First-principles data

| crystal | symmetry | system | method | remark | result |
|---|---|---|---|---|---|
| Bi(0001) on BAs(110) (zinc blende structure) | - | - | r²SCAN+rVV10 | this method failed its lab check | θ_c 67 deg |
| SrTiO3 | P4mm | Nb on Ti's site, in the growth that favours it most | r²SCAN with HSE06 band edges | further charges may be stable; By its imaginary polar vibration the perfect crystal would distort at 0 K, and these numbers are for the undistorted form | E_form (E_F at midgap) -1.50 eV |
| ordered Cd0.25Zn0.75Se | P-4m2, #115 | manganese incorporated on the zinc sublattice, 2f site at (0.5, 0.5, 0.26), at the chemical potential limit giving the lowest defect formation energy | r²SCAN+rVV10 with HSE06 band edges | - | E_f(q = +1, E_F = E_VBM) 0.23 eV; E_f(q = 0, E_F = E_VBM) 0.11 eV |
| Ca2CoPt3Ge4 | P-4m2, #115 | - | r²SCAN | - | size of the Co NMR quadrupolar coupling C_Q 23.7 MHz; Co NQR frequency ν_NQR (highest line) 5.08 MHz |
| Cr6AlSi | Pm-3, #200 | - | r²SCAN + spin-orbit coupling | - | μ_orb of Cr (spins ∥ [111]) -0.007 μB; μ_orb of Cr (spins ∥ [2 −1 −1]) -0.005 μB |
| MnNi2ZnN | P4/mmm, #123 | - | r²SCAN + spin-orbit coupling | - | manganese orbital moment m_orb for S ∥ c 0.010 μB; Mn orbital magnetic moment (spin quantization axis along a) 0.001 μB |
| 1L WS2/amorphous Al0.9Si0.1O1.55 interface | - | - | r²SCAN | a learned potential made the glass; this method failed its lab check | dielectric film density 2.859 g/cm^3; ion-clamped dielectric constant of the insulator 2.587 |
| HfAu2Zn8 | Immm, #71 | - | r²SCAN | - | size of the Au NMR quadrupolar coupling C_Q 173 MHz; Au NQR frequency ν_NQR (highest line) 86.6 MHz |